DFT results

| Crystal | Space group | Case | Functional | Remark | Energy of substitution [eV] |
|---|---|---|---|---|---|
| niobium molybdenum platinum silicide NbMoPt4Si6 | Pm, No. 6 | Pd_{Pt} center (site 3 of 4), 1 out of 8 | DFT-PBE | doubtful: it includes the strain energy of another functional's geometry | 0.35 |